Calculated properties

When Sc5Al (space group Cm) is calculated with DFT-r2SCAN, the NN Sc–Al separation is 2.98 Å and the smallest scandium–scandium separation d_min is 3.05 Å.
When LaPtAuSi2 (space group P4/nmm) is calculated with DFT-r2SCAN, the G is 64.4 GPa, the Young modulus is 167 GPa, the Poisson coefficient is 0.30, the density ρ is 10.3 g/cm³, the bulk modulus B is 137 GPa and the A^U is 0.21.
When (NH4)2Zn2P6O18·8H2O (space group P-1) is calculated with r2SCAN+rVV10 shifted to the HSE06 gap, the refractive index n at 44° from [010] (λ = 589 nm) is 1.52, the refractive index (589 nm, 28° from c) is 1.54 and the principal refractive index at 589 nm (25° from a) is 1.56.
When Ba2Cu4Te4O11Cl4 (space group P-1) is calculated with r2SCAN shifted to the HSE06 gap, the computed energy difference ΔE (absorption onset minus band gap) is 0.06 eV, the direct optical absorption onset E_onset at 10 μm⁻¹ is 4.06 eV, the optical absorption coefficient for vertical transitions at a wavelength of 589 nm is 0.00 per μm and the limiting efficiency of a 0.5-micrometre-thick solar cell based on the direct absorption spectrum is 8.0 %.
We ran r2SCAN+rVV10 on KBa2PaSe5 (space group Immm) and found that its average volume per atom is 36.0 Å3/atom.
We ran DFT-r2SCAN on Fe2ZnGa (space group P4/mmm) and found that its elastic modulus c11 is 161 GPa, its elastic modulus c12 is 152 GPa, its elastic modulus c13 is 105 GPa, its elastic modulus c33 is 202 GPa, its elastic modulus c44 is 78.3 GPa and its elastic modulus c66 is 131 GPa.
We ran DFT-r2SCAN on La3Ni4Cu2 (space group C2/m) and found that its C_abs/V of a small sphere in water (400–700 nm) is 15 μm²/μm³ and its C_abs/V of a small sphere in water (700–1350 nm) is 4.9 μm²/μm³.
When Sr3MnO5 (space group I4/mcm) is calculated with r2SCAN+U shifted to the HSE06 gap, the direct optical absorption onset E_onset at 1 μm⁻¹ is 2.88 eV, the computed energy difference ΔE (absorption onset minus band gap) is 0.05 eV, the direct optical absorption onset E_onset at 10 μm⁻¹ is 2.99 eV, the optical absorption coefficient for vertical transitions at a wavelength of 589 nm is 0.00 per μm and the limiting efficiency of a 0.5-micrometre-thick solar cell based on the direct absorption spectrum is 5.9 %.